{"formula": "Sb2Te3", "case": "neutral Te-on-Sb antisite in a sheet, 35-atom cell, Te-rich", "xc": "DFT (PBE)", "formation energy E_f [eV]": 0.8}